Simulation summary

| Formula | Symmetry | System | Functional | Mean outward relaxation of the nearest neighbours around the defect [Å] | Largest displacement magnitude among host-lattice atoms [Å] |
|---|---|---|---|---|---|
| TaMo₂Si₂C₅ | P3m1 | Va_C× (site 4 of 5), 40 atoms/cell | r²SCAN | -0.182 | 0.440 |
| RhPt₂Zn | Cmmm | Zn_Pt×, 32 atoms/cell | r²SCAN | -0.015 | 0.111 |
| TaNbCu₂Al₂ | Amm2 | Va_Cu× (site 3 of 3), 36 atoms/cell | r²SCAN | -0.025 | 0.161 |
| Hf₃CrAl₃Ge₂ | P31m | Va_Al×, 27 atoms/cell | PBEsol | -0.092 | 0.185 |
| CaAu | Cmcm | Va_Au×, 24 atoms/cell | r²SCAN | 0.010 | 0.081 |
| BaCuN | P4₂/mmc | Va_Ba×, 24 atoms/cell | r²SCAN | 0.115 | 0.129 |
| In3Ga3Se8 | R-3m | neutral Ga-on-Se antisite (next to 2 Ga and 2 In), 28-atom cell | r²SCAN | -0.091 | 0.522 |
| CaY₆Se₈ | Fm3̄m | Va_Se× (6-fold site), 60 atoms/cell | r²SCAN | 0.003 | 0.031 |
| CsCuC₂ | P4₂/mmc | Va_Cu×, 32 atoms/cell | r²SCAN | -0.012 | 0.116 |
| Ca₄AuAg₂ | R3̄m | Va_Ag×, 28 atoms/cell | r²SCAN | 0.012 | 0.105 |
| Sc₅Ir₃ | P6₃/mcm | Va_Sc× (3-fold site), 32 atoms/cell | r²SCAN | 0.161 | 0.247 |
| TiNi₅Cu₂ | I4/mmm | Va_Ti×, 32 atoms/cell | r²SCAN | -0.070 | 0.079 |